Calculated properties

We ran DFT (r2SCAN) on TiMgScB6 (No. 183) and found that its volumetric mass density is 3.58 g/cm3, its decomposition energy (negative if stable) is 14 meV atom⁻¹, its crystal binding energy relative to isolated atoms is 6.01 eV/atom and its total DOS at the Fermi energy is 0.19 per eV per atom.
We ran DFT (r2SCAN) on ordered Hf0.5Zr0.5O2 (No. 51) and found that its volumetric mass density is 6.51 g/cm3, its decomposition energy (negative if stable) is 41 meV atom⁻¹ and its crystal binding energy relative to isolated atoms is 7.63 eV/atom.
We ran DFT (r2SCAN) on NbAl3Li4O8 (No. 160) and found that its volumetric mass density is 4.06 g/cm3 and its crystal binding energy relative to isolated atoms is 5.75 eV/atom.
When Rb7Na3Er4(IO3)F21 (R3m) is calculated with r2SCAN+rVV10, the volumetric mass density is 4.81 g/cm3 and the decomposition energy (negative if stable) is 43 meV atom⁻¹.
We ran DFT (r2SCAN) on BaSiO3 (P63/mmc) and found that its volumetric mass density is 5.49 g/cm3, its decomposition energy (negative if stable) is 191 meV atom⁻¹ and its crystal binding energy relative to isolated atoms is 6.10 eV/atom. When BaSiO3 (P212121) is measured, the density is 4.44 g/cm³.
When Sc8N7 (No. 225) is calculated with DFT (r2SCAN), the volumetric mass density is 4.16 g/cm3, the decomposition energy (negative if stable) is 14 meV atom⁻¹, the crystal binding energy relative to isolated atoms is 6.42 eV/atom and the total DOS at the Fermi energy is 0.18 per eV per atom.
We ran DFT (r2SCAN) on CaB2C16 (No. 8) and found that its volumetric mass density is 1.92 g/cm3, its decomposition energy (negative if stable) is 39 meV atom⁻¹, its crystal binding energy relative to isolated atoms is 7.25 eV/atom and its total DOS at the Fermi energy is 0.01 per eV per atom.
When Al2Au2SrBa2O5 (No. 1) is calculated with DFT (r2SCAN), the volumetric mass density is 6.46 g/cm3, the decomposition energy (negative if stable) is 93 meV atom⁻¹ and the crystal binding energy relative to isolated atoms is 5.39 eV/atom.
When GaAgTl4Te4 (No. 5) is calculated with DFT (r2SCAN), the volumetric mass density is 7.36 g/cm3, the decomposition energy (negative if stable) is 30 meV atom⁻¹ and the crystal binding energy relative to isolated atoms is 2.65 eV/atom.
We ran DFT (PBEsol) on Th4Ca2P5 (No. 164) and found that its volumetric mass density is 6.63 g/cm3, its decomposition energy (negative if stable) is 27 meV atom⁻¹ and its total DOS at the Fermi energy is 0.55 per eV per atom.
When half-Heusler PdLuSb is calculated with DFT (r2SCAN), the volumetric mass density is 9.83 g/cm3, the decomposition energy (negative if stable) is -168 meV atom⁻¹ and the crystal binding energy relative to isolated atoms is 4.83 eV/atom.
We ran r2SCAN+rVV10 on In2CuAgTe4 (No. 121) and found that its volumetric mass density is 6.00 g/cm3, its decomposition energy (negative if stable) is 4 meV atom⁻¹ and its crystal binding energy relative to isolated atoms is 3.15 eV/atom.
We ran r2SCAN+rVV10 on Hg6Rb2S7 (No. 102) and found that its volumetric mass density is 6.67 g/cm3, its decomposition energy (negative if stable) is 4 meV atom⁻¹ and its crystal binding energy relative to isolated atoms is 2.36 eV/atom. Experiment gives Hg6Rb2S7 (phase not stated) a density of 6.65 g/cm³ (X-ray density).
We ran DFT (r2SCAN) on ordered Ga1.5Al0.5O3 (No. 148) and found that its volumetric mass density is 5.74 g/cm3, its decomposition energy (negative if stable) is 56 meV atom⁻¹ and its crystal binding energy relative to isolated atoms is 5.25 eV/atom.
We ran r2SCAN+rVV10 on SnIn6Cu3TlSe13 (No. 146) and found that its volumetric mass density is 5.71 g/cm3 and its crystal binding energy relative to isolated atoms is 3.43 eV/atom.
When Ga2Cu3Sc (No. 164) is calculated with DFT (r2SCAN), the volumetric mass density is 7.13 g/cm3, the decomposition energy (negative if stable) is 49 meV atom⁻¹, the crystal binding energy relative to isolated atoms is 3.87 eV/atom and the total DOS at the Fermi energy is 0.43 per eV per atom.